Calculated properties

| Compound | Symmetry | Method | Result |
|---|---|---|---|
| ClFIU | R3m | r2SCAN+rVV10 shifted to the HSE06 gap | calculated absorption threshold measured from the band-gap energy 0.07 eV; direct optical absorption onset E_onset at 10 μm⁻¹ 2.90 eV; direct absorption coefficient at 589 nm 0.00 per μm; maximum theoretical PV efficiency for a 0.5-micrometer-thick absorber (direct absorption only) 7.4 % |
| Cu₅GePd₄ | P-1 | DFT-r2SCAN | 4p-projected electron count per Ge site in the occupied bands 2.9; occupied Ge 4p band center relative to the Fermi level -4.63 eV |